First-principles data

We ran r2SCAN meta-GGA on C11b AlCr2 (under uniaxial strain of +1% in the [100] direction) and found that its lowest optical phonon at the zone centre (negative if imaginary) is 232.1 cm⁻¹.

When Hf2TiTe6 (P-3m1) (-2% biaxial strain in the (0001) plane) is calculated with r2SCAN+D3(BJ)-ATM, the volume is 29.0 Å³/atom.

When BrC2N2Rb (C2/m, No. 12) (-2.25% (001) biaxial strain) is calculated with DFT (PBEsol), the lowest optical phonon at the zone centre (negative if imaginary) is -93.51 cm⁻¹, the mean electronic relative permittivity is 2.311 and the long-wavelength refractive index (mean over directions) is 1.520.

When N4Ta3W (P-6m2, No. 187) is calculated with LDA (VWN), the density of states within about 0.2 eV of the Fermi level is 0.301 states/eV per atom.